Task: estimate the r2SCAN result for scandium trialuminide (Pm3̄m, no. 221) (L1_2 structure, uniaxial tension along [100], all other stress components relaxed) (remark: past the first instability in r2SCAN).
Answer: volume change at 15% tensile strain 10.3 %, volume change at 17.5% tensile strain 12.0 %, volume change at 20% tensile strain 13.9 %, volume change at 22.5% tensile strain 15.9 %, volume change at 25% tensile strain 17.8 % and volume change at 27.5% tensile strain 19.6 %